DFT results

* monoclinic Cs2SiTe2S (space group C2/m, monoclinic): r2SCAN+rVV10 C46 -0.9 GPa